[r²SCAN] underdense amorphous InGaZnO4 of density 5.24 g/cm³, O atom (bonded to 2 In and 2 Zn; 3.34 Å from the defect) at interstitial H (charge -1; as a hydroxyl; nearest metals Ga at 2.4 Å, Zn at 2.8 Å, In at 2.9 Å, Ga at 3.0 Å and Ga at 3.2 Å) (remark: not checked against measurements; a learned potential made the glass; it may ionize in a larger cell; metals trap two of the electrons, and in HSE06 such forms are almost never as stable as charge +1; includes a lasting rearrangement of the glass; without the cell's charged background, about 0.2 eV higher per unit of positive charge; with the core hole its sign may differ): initial-state O 1s binding-energy shift (relative to its element's mean in the defect-free film) = -0.60 eV, initial-state O 1s binding-energy shift (relative to the same atom without the defect) = -0.48 eV